## Si–N bond cleavage in Si(NH2)3-NHSi(CH3)3 (a cluster model of SiCN) by HF in aqueous solution, 3 further explicit waters, etchant at 1 mol/L, associative path
ωB97M-V/SMD//B3LYP-D4 results
remark: this method missed its lab check; in ωB97M-V/SMD it lies below a neighboring minimum, so is no barrier from that side
Gibbs energy ΔG of transition state 2 (transfer of hydrogen) relative to the infinitely separated reactants at 25 °C: -12.4 kJ mol⁻¹

## gaseous [GaH2(OMe)]2
PBE0-D3(BJ) results
Ga-H bond length (central atom to ligand): 1.549 Å
Ga-O bond length (central atom to ligand): 1.949 Å
intrinsic atomic orbital charge on the central Ga: 0.70 e
net Bader charge on the Ga center: 1.46 e
d(M···M), M = central atom: 2.942 Å

## vacuum-separated HfO2 (001) slab containing 6 cation planes and constructed from the non-centrosymmetric orthorhombic structure (space group Pca2_1), polar axis c, with 2 HCl taken up on each face per 26 Å² cell, faces named by its polarization as cut
LDA on r²SCAN+rVV10 geometries results
remark: not checked against measurements; the film left that phase as it relaxed, and what it became depends on the search; rough, as the bare film leaves this phase
reaction energy per HCl taken up by the bare film (negative if exothermic): -1.853 eV

## Al3Zr in I4/mmm, No. 139, titanium incorporated on the zirconium sublattice (Ti_Zr), D023 structure
RPBE results
remark: not checked against measurements
formation energy relative to the most stable Ti site in the extreme Al-rich limit, where a native defect has zero formation energy: 0.00 eV
formation energy relative to the most stable Ti site in the extreme Zr-rich limit, where a native defect has zero formation energy: 0.67 eV
formation energy relative to the most stable Ti site, at the midpoint of the chemical potential range: 0.00 eV

## gaseous SO, name: sulfur monoxide
ωB97M-V//ωB97X-D3(BJ) results
remark: not checked against measurements
VIE: 10.43 eV
adiabatic ionization energy: 10.29 eV
EA (vertical): 0.96 eV
VDE (anion): 1.29 eV

## cyclo[C(CH2CH3)CH2CH2CH2CH]_ads → cyclo[C(CH2CH3)CH2CH2CHCH]_ads + H_ads at the ruthenium (0001) surface
RPBE//rev-vdW-DF2 results
remark: not checked against measurements
energy of reaction with all species adsorbed separately: -0.22 eV

## Mg-doped monoclinic Hf0.5Zr0.5O2 (P21/c) with Mg on 3.12% of cation sites and charge-compensating vacancies on 1.56% of O sites, clamped to the polar phase's (001) plane at +2% biaxial strain, in its own lowest orientation, one quasi-random Zr16Hf15MgO63 cell
r²SCAN results
remark: not checked against measurements
calculated VBM–CBM gap (counting any defect levels): 4.32 eV

## one absorbed water molecule (undissociated or split into a hydroxyl pair) in amorphous InGaZnO4 at a reduced mass density of 5.53 g/cm³, at a site beside a void where it rests at charge 0 as two hydroxyls, with O bonded to Ga at 1.87 Å, Zn at 1.94 Å, and O bonded to Zn at 2.02 Å, Zn at 2.02 Å, In at 2.42 Å, Fermi level at the conduction band minimum, against water vapour
DD-PBE0 results
remark: a learned potential made the glass; not checked against measurements, and a related check on crystals missed; without dispersion; one site in one model
ΔE_f (charge 0): -1.07 eV